First-principles data

| formula | case | functional | remark | ΔE vs. wurtzite (B4) [meV per formula unit] |
|---|---|---|---|---|
| Ca/Sn co-doped zinc-blende GaN (25% Ca and 25% Sn, as fractions of cation sites) | fully relaxed, single Ga24Ca12Sn12N48 SQS | r2SCAN+rVV10 | not checked against measurements | 57.0 |